Si(111), with one H on each top Si atom, after 7.8 exchanges per nm² of H for Cl, one impact of a neutral 50 eV Ar atom, incident along the normal, on a line that passes 1.72 Å from Cl 2.1 Å above the top and 1.72 Å from Si at the top, slab at 0 K, at the moment of the greatest force on the projectile | RPBE on r2SCAN geometries (remark: not checked against measurements; one trajectory, not a mean) | system potential energy measured from that of the unperturbed target and the free projectile 27.23 eV
α-cristobalite SiO2(101) with 4.9 F per nm², one impact of a neutral 50 eV Ar atom, incident along the normal, on a line that passes 0.67 Å from F 0.9 Å above the top and 1.21 Å from Si 0.6 Å below the top, slab at 0 K, at the moment of the greatest force on the projectile | PBEsol on r2SCAN geometries (remark: not checked against measurements; one trajectory, not a mean) | system potential energy measured from that of the unperturbed target and the free projectile 15.51 eV